Computed values

[HISS] monoclinic ZrO2 [P21/c], C-for-O substitution, O site with 3 Zr ligands, mean bond length 2.09 Å, net spin moment 1 μB when the charge is +5 and 0 μB when it is +4, metastable geometry at charge +5 (remark: it has rearranged away from the named sites; one charge is never the lowest (negative U); one vibration describes it poorly; such barriers missed their lab check, and real ones can be far lower): Marcus barrier for electron capture in charge state +5 = 0.49 eV
[r2SCAN+rVV10] a shorted capacitor of polar (Pca21) ZrO2 (001) between Ti-ended TiN(111) electrodes, 8 cation planes thick, rock-salt TiN strained to fit the film, abrupt single-domain model, polarization counted from cubic fluorite, with 1 O added for each outermost cation at its top interface, polarized away from the top interface (remark: not checked against measurements): out-of-plane polarization change ΔPz from cubic fluorite to the film-center structure at zero field = 44.3 μC/cm², D (mid-film) = 42.3 μC/cm², out-of-plane strain at the film center relative to bulk with the same in-plane lattice parameters = 0.2 %, bulk-averaged out-of-plane polar cation–anion offset Δz_bulk = 0.29 angstrom
[HSE06 on r2SCAN geometries] LiF [Fm-3m], in shear on (111) along [11-2], other stresses relaxed (remark: the same calculation in r2SCAN missed its lab check; in r2SCAN an instability sets in before the peak): τ_ideal (est. at r2SCAN γ_peak) = 10.5 GPa
[HSE06 ΔSCF on r2SCAN geometries] Ga-Zn-O in the amorphous phase (Ga:Zn at. ratio 1:2), O atom (of a hydroxyl; neighbours Zn at 2.00 Å (which has 4 O), Zn at 2.05 Å (4 O), Zn at 2.34 Å (5 O); H at 0.981 Å; 0.98 Å from the defect) at interstitial H (charge +1; as a hydroxyl; nearest metals Zn at 2.3 Å, Zn at 2.4 Å, Ga at 2.6 Å, Zn at 2.7 Å and Zn at 3.1 Å) (remark: a learned potential made the glass; includes a lasting rearrangement of the glass; without the cell's charged background, about 0.2 eV higher per unit of positive charge): O 1s chemical shift in binding energy, referenced to the average of all O sites in the defect-free film = 1.22 eV